First-principles data

Within HISS, a Hg_Ga center in beta-Ga2O3 (Ga site with O coordination number 6 and average bond distance 2.00 Å, supercell moment 2 μB for charge +1, 1 μB for charge 0) (remark: such barriers missed their lab check, and real ones can be far lower) is found to have a Marcus activation energy for electron capture by the defect in charge state +1 of 2.30 eV.

Within optB88-vdW//r²SCAN+rVV10, the reaction [C2H3O2]* + WF6 → F* + [C2H3O2]WF5 at a full inhibitor layer of acetic acid (bound by AcOH + OH* → C2H3O2* + H2O; 3.4 per nm²) on a-SiO2 with a surface OH coverage of 4.1 per nm² (1.45 nm² periodic slab model) (remark: not checked against measurements; an unconfirmed saddle; one patch of a glass that a learned potential made; the slab has a lower form) is found to have a transition-state energy referenced to the reactants at infinite separation of 0.93 eV and a reaction barrier from the adsorbed state of 1.44 eV.

Interstitial H in beta-Si3N4 [P63/m] (charge +1, no free-carrier scattering, 1e20 defects/cm³) was studied in r²SCAN + T-matrix and Boltzmann transport (remark: this method missed its lab check on dopants that give free carriers; the defect's scattering is probably a little low; this method makes the pure crystal's conductivity far too high), where its average phonon-defect scattering rate at 2 THz due to force-constant changes only equals 0.070 ns⁻¹, its average phonon-defect scattering rate at 3 THz due to force-constant changes only equals 0.44 ns⁻¹, its average phonon-defect scattering rate at 4 THz due to force-constant changes only equals 1.4 ns⁻¹, its average phonon-defect scattering rate at 6 THz due to force-constant changes only equals 8.9 ns⁻¹, its average phonon-defect scattering rate at 8 THz due to force-constant changes only equals 15 ns⁻¹ and its average phonon-defect scattering rate at 12 THz due to force-constant changes only equals 35 ns⁻¹.

Within RPBE + Boltzmann transport, Ag [Fm-3m] is found to have a ρph(295 K) of 2.15 micro-ohm cm, a ρph(373 K) of 2.74 micro-ohm cm and a ρph(673 K) of 4.97 micro-ohm cm.

An In atom (bonded to 5 O; 2.71 Å from the defect) at an O vacancy (charge +2; the missing O was bonded to 3 In; nearest metals In at 2.2 Å, In at 2.2 Å, In at 2.7 Å, In at 3.4 Å and In at 3.6 Å) in amorphous InGaZnO_x (In/Ga/Zn molar ratio 3/1/1) was studied in DFT-r2SCAN (remark: such values missed their lab check, which had only other elements; a learned potential made the glass; includes a lasting rearrangement of the glass), where its QCC C_Q for In-115 equals -241 MHz and its η (EFG) equals 0.77.

Within ωB97X-D3(BJ), gaseous Sb(SiMe3) (name: (trimethylsilyl)antimony) is found to have a distance between Sb and Si of 2.541 Å.

Within HSE06-D3(BJ)//r²SCAN+rVV10 with a ωB97M-V cluster correction, the etch step (*Ge)2(*GeH)GeH + CF3(g) → (*Ge)2(*GeH)Ge• + CHF3(g) (CF3• taking H) on (100) germanium with a 2×1 dimer reconstruction and every dimer atom singly H-terminated (lateral cell size: 1.28 nm²) (remark: not checked against measurements) is found to have a relative energy of the separated products (separated reactants = 0) of -1.64 eV, a reaction energy from separated reactants to adsorbed products of -1.81 eV and an E_des of the gaseous product of 0.16 eV.

Within rev-vdW-DF2, the reaction Rh(acac)(cod)* → Rh(cyclo[CH2CH2CHCHCH2CHCHCH])(acac)* + H* on Rh(111) precovered with 1.3 acac per nm² (1.57 nm² cell, acac: acetylacetonate, cod: 1,5-cyclooctadiene) is found to have a C–H distance in the transition state, breaking bond of 1.51 Å, an abs(ν_imag) at the TS, rigid slab of 908 1/cm, a total net Bader charge of the adsorbed species in the TS geometry of -0.34 e and a ΔE_ZPE‡ for the forward reaction of -0.19 eV.

the Sc–Pb pair (neutral atoms, isolated) (lowest state found, a positive value means Pb is the positive end of the dipole) was studied in scalar-relativistic r²SCAN, where its μ at 2.2 Å separation equals -3.87 D, its μ at 2.4 Å separation equals -2.72 D and its μ at 2.6 Å separation equals -2.91 D.

Within rev-vdW-DF2, an ordered monolayer of the thiol C4H10S (R-SH → RS* + H*, R = butyl, H* on a surface anion) on pristine (101) face of TiO2 in the anatase structure (packing density 5.17 molecules/nm², 2 per supercell) (remark: this kind of calculation missed its lab check; protons moved, so the layer isn't quite the equation's product) is found to have an adlayer thickness from the outermost atom of the uncoated surface to that of the adsorbates, disregarding hydrogen of 6.4 Å.

Within PBE0-D3(BJ)/SMD//B3LYP-D4, Si–N bond cleavage in the silicon oxynitride cluster model Si(OSiH3)(NH2)2-NHSiH3 by HF in aqueous solution (with 3 extra explicit water molecules and 1 M etchant, via an associative route other than the lowest route identified) (remark: this method missed its lab check; ωB97M-V's Si-N barriers are far below those from measured etch rates) is found to have a Gibbs free energy barrier at 25 °C (largest rise from the reactants or any preceding minimum) of 71.3 kJ/mol.

Within r²SCAN-D4/SMD//B3LYP-D4, H3O⁺-assisted hydrolysis of Si(OH)3–NHSi(CH3)3 (a cluster mimicking SiCN) at the Si–N bond in water (3 additional explicit water molecules, 1 M etchant, associative mechanism) (remark: this method missed its lab check; the change with temperature is unreliable; ωB97M-V's Si-N barriers are far below those from measured etch rates) is found to have a log10 of the per-bond transition state theory rate in s⁻¹ at 80 °C in 1 M etchant of 6.6 and a log10 of the per-bond transition state theory rate in s⁻¹ at 160 °C in 1 M etchant of 5.7.

F migration by the interstitial mechanism in HfSiO4 [I41/amd] (path: the lowest for long-range travel along one line, charge +1) was studied in DFT-HSE06 (remark: not checked against measurements), where its migration barrier Em equals 2.15 eV.

Within r²SCAN+rVV10, a Ge atom (bonded to 3 H, and to 2 Ni of the surface) of intact adsorbed GeH4 on NiSi(010) (clean surface, Pnma indexing, b = shortest axis) (adsorbed at an areal density of 0.89/nm²) (remark: the thin slab distorts; the surface is metastable, as it has a lower form; partly dissociated, with a bond stretched by over 18%; at best metastable, as a reacted form is lower) is found to have a shortest Ge–H bond of 1.53 Å, a longest Ge–H bond length of 1.80 Å, a shortest adsorbate–surface Ge–Ni distance of 2.35 Å, a longest adsorbate–surface Ge–Ni bond of 2.41 Å and a height above the topmost non-hydrogen atom of the adsorbate-free surface of 2.2 Å.

Within PBE0-D3(BJ)//ωB97X-D3(BJ), electron-impact ion-pair formation from gas-phase B(SiH3)2 yielding B(SiH3)⁺ and SiH3⁻ (remark: not checked against measurements) is found to have a thermochemical threshold Eth(0 K) of 10.30 eV.

The reaction Mo(CO)6 → Mo(CO)5* + CO* at a full inhibitor layer of acetic acid (bound by AcOH → C2H3O2* + ½ H2; 7.4 per nm²) on bare W(110) (1.48 nm² cell, gas at 10 Pa) was studied in transition-state theory on r²SCAN+rVV10 (remark: not checked against measurements; a structure isn't fully relaxed; from a constrained structure, not a true saddle; the final products' energy is unknown; the inhibitors move aside, over an unknown barrier; with estimated vibrations), where its log10(net TOF / s⁻¹) at 150 °C, without competing reactions equals -68.1, its log10(net TOF / s⁻¹) at 250 °C, without competing reactions equals -55.6 and its log10(net TOF / s⁻¹) at 350 °C, without competing reactions equals -47.1.

Within r²SCAN ΔSCF, a nearest-neighbor Si_As–V_As pair in cubic GaAs (charge +2, atom: Ga with 1 Si at 2.33 Å and 2 As at 2.41 Å, 2.3 Å from the defect) (remark: such values missed their lab check, which had only other elements; one k-point can split like atoms by about 0.3 eV) is found to have a Ga 2p core-level shift (CLS) referenced to the ideal bulk crystal of 0.47 eV, an initial-state term of ΔEB(Ga 2p) (defective minus perfect crystal) of 0.59 eV and a final-state term of the Ga 2p CLS (referenced to the defect-free bulk) of -0.12 eV.

Within PBE0-D3(BJ), the gas-phase reaction Mo(iPrCp)2H2 + H2 → Mo(iPrCp)H3 + iPrCpH (remark: not checked against measurements; a ground state's spin is unsure) is found to have a heat of reaction at 298 K (ΔH, negative if exothermic) of 319.1 kJ/mol and a ΔrS(298 K, 1 bar) of 128 J/(mol K).

Within detailed balance with unit sticking on optB88-vdW//rev-vdW-DF2, Zn(C2H5)(acac) adsorbed on the Cu(111) surface (acac: acetylacetonate) (remark: the same calculation in rev-vdW-DF2 missed its lab check on binding energies) is found to have a log10 k_des(200 °C) in s⁻¹ of 3.8, a log10 k_des(300 °C) in s⁻¹ of 6.2 and a log10 k_des(400 °C) in s⁻¹ of 7.9.

Within HISS + transition-state theory with r²SCAN prefactors, an interstitial H2 molecule in a-InGaZnO of composition In:Ga:Zn = 10:1:1 (mean of void-adjacent sites) (remark: a learned potential made the glass; not checked against measurements) is found to have a log10 of the lowest-barrier hop rate per second, H2 → H on metal + hydroxyl, charge 0, 100 °C of 5.6, a log10 of the lowest-barrier hop rate per second, H2 → H on metal + hydroxyl, charge 0, 250 °C of 7.4 and a log10 of the lowest-barrier hop rate per second, H2 → H on metal + hydroxyl, charge 0, 400 °C of 8.4.

Within scalar-relativistic PBE0, the P–Hf pair (neutral atoms, isolated) (lowest electronic state found, classical scattering, repulsive part of the potential, vs. center-of-mass energy) (remark: not checked against measurements) is found to have a cross section for momentum transfer at an energy of 100 eV of 3.97 Å², a cross section for momentum transfer at an energy of 300 eV of 2.45 Å², a cross section for momentum transfer at an energy of 1000 eV of 1.27 Å² and a cross section for momentum transfer at an energy of 3000 eV of 0.650 Å².

the reaction Ti(HN(CH3)2)(N(CH3)2)(NH2)* → Ti(N(CH3)2)(NH2)* + HN(CH3)2* on N/Ti-terminated TiN(100) was studied in rev-vdW-DF2 (remark: this method puts whole depositions too far uphill), where its reaction energy at infinite separation of the adsorbed species equals -0.04 eV.

the anatase polymorph of TiO2 with 1 O-site vacancy and substitution of 2 Ti by Sc per 12 formula units (most stable arrangement identified, P1 cell fully relaxed at 0 GPa, ideal anatase axis convention with a ≤ b) was studied in DFT-PBEsol (remark: not checked against measurements; includes local shifts around the defects), where its mean polar off-centring of titanium along the a axis equals 0.010 Å, its average polar displacement of Ti along b equals 0.007 Å and its polar displacement parallel to c averaged over titanium sites equals 0.013 Å.

Within r²SCAN+rVV10, Sb adatom on a free-standing h-BN monolayer with a 21.8° 5-7 grain boundary with B-B bonds (remark: not checked against measurements) is found to have an Ea for penetration of the sheet from above, from the landing site of 6.15 eV and a penetration barrier from below, relative to the landing site of 6.15 eV.

Within PBE0-D3(BJ)//ωB97X-D3(BJ), Cr(PF3)(g) dissociating to Cr(g) and PF3(g) (remark: not checked against measurements) is found to have a BDE(0 K) of 0.11 eV.

The reaction P=O + HF → P(F)-OH of one molecule with one P=O bond in P-doped amorphous SiO2 (PSG) with eight Si atoms for every P atom (simulation cell Si32P4O74) (at one 1.45 Å bond picked as typical, with the attacked P bonded to O at 1.45, O at 1.57, O at 1.57 and O at 1.58 Å, and the double bond's O to 1 P, in the product) was studied in r²SCAN+rVV10 (remark: the glass is a bond-switching model), where its net Bader charge of the phosphorus atom under attack equals 3.81 e, its net Bader charge on the double-bond oxygen equals -1.37 e, its Bader charge of the fluorine from the molecule equals -0.82 e and its Bader charge of the transferred hydrogen equals 0.65 e.

Substitutional Ga on the Si site at the Si-core 90° Shockley partial in the basal plane of SiC [P63mc] (4H polytype, Burgers vector 1/3⟨1-100⟩, line along ⟨11-20⟩, glide plane (0001), core structure: glide set, with the double-period reconstruction, one defect per 12.3 Å of line) was studied in HSE06 on r²SCAN geometries (remark: the same calculation in r2SCAN missed its lab check in Si), where its segregation energy to the dislocation with EF at VBM + 0.6 eV, sign chosen so that positive means attraction equals 2.01 eV and its segregation energy to the dislocation with EF at VBM + 2.91 eV, sign chosen so that positive means attraction equals 0.57 eV.

Within r²SCAN+rVV10, one Xe atom in a-C:H with 36 at.% H (modeled as C96H54) (at one cell's bottleneck, in a ring of 15 C atoms, centred 0.39 Å from the nearest atom of the undisturbed glass, closest contact Xe to C 2.04 Å, at the transition state) (remark: the glass is a bond-switching model; the gas is partly an ion, which semilocal DFT favours) is found to have a Bader effective charge of xenon of 0.48 e, a max. atomic displ. (host atoms) of 2.19 Å and a glass deformation energy E_def of 4.94 eV.

Within PBE0-D3(BJ)/SMD//B3LYP-D4, HF-induced Ge–H bond rupture in GeH3-H in aqueous media (reactants plus 3 explicit H2O, etchant conc. 1 M, direct non-adduct route) (remark: this method missed its lab check) is found to have a Gibbs energy change ΔG for forming the prereaction complex from the separated reactants at 25 °C of 23.5 kJ/mol, a relative Gibbs free energy of the TS for Ge–F formation, Ge–H cleavage and 4 H transfers at 25 °C (separated reactants = 0) of 136.0 kJ/mol and a relative free energy of the product complex (PC) at 25 °C, with the sum of the isolated reactants set to zero of 27.1 kJ/mol.

oxygen vacancy in amorphous gallium–zinc oxide (Ga:Zn atomic ratio 2:1) (168-atom supercell, sample 7, EF at the CBM, referenced to ½O2) was studied in DFT-HSE06 (remark: a learned potential made the glass; not checked against measurements; corrected for the glass's own relaxation), where its formation plus migration energy for long-range diffusion, from the lowest-energy site, charge state +2 equals 4.72 eV.

one hydrogen atom at an oxygen vacancy site in a-InGaZnO4 (cooling rate of 3 K/ps) (22 sampled electron trap sites, EF at the CBM) was studied in DFT-r2SCAN (remark: a learned potential made the glass; not checked against measurements), where its sites stable in the +1 charge state, as a share of all sites equals 100 %.

Within transition-state theory on r²SCAN+rVV10, the reaction Ru(tmm)(CO)3 → C7H5O3Ru* + H* (by C-H scission; Ru(tmm)(CO)3 = tricarbonyl(trimethylenemethane)ruthenium) at a full inhibitor layer of acetylacetone (enol) (bound by Hacac → C5H7O2* + ½ H2; 2.7 per nm²) on bare Co(0001) (1.47 nm² cell, gas at 10 Pa) (remark: not checked against measurements; an unconfirmed saddle; assumes that the H is carried off; the inhibitors move aside, over an unknown barrier; the top may be a constrained point on the way into the layer; with estimated vibrations) is found to have a log10(net TOF / s⁻¹) at 150 °C, without competing reactions of -18.0, a log10(net TOF / s⁻¹) at 250 °C, without competing reactions of -14.8 and a log10(net TOF / s⁻¹) at 350 °C, without competing reactions of -12.7.